Q: What does r2SCAN give for ThAuSn (space group P-6m2)?
A: The volume is 25.9 Å³/atom.

Q: What does r2SCAN give for hexagonal BeMgSi (space group P63/mmc)?
A: The volume is 15.4 Å³/atom.